r²SCAN run on InGaZnO4 (R3m) with Nb on 25% of the Zn sites (3.1×10²¹ cm⁻³), crystal with Ga and Zn in separate layers, periodic array of neutral dopants, at the undoped r2SCAN lattice, no spin-orbit coupling (remark: not checked against measurements; the valence band edge is ill-defined) finished: mean energy of the lowest majority-spin Nb d level in the conduction band (above the valence band edge) = 3.11 eV, bottom of the lowest majority-spin Nb d level in the conduction band (above the valence band edge) = 2.97 eV, top of the lowest majority-spin Nb d level in the conduction band (above the valence band edge) = 3.24 eV, filling of the lowest majority-spin Nb d level in the conduction band = 100 %, share on Nb of the lowest majority-spin Nb d level in the conduction band = 76 %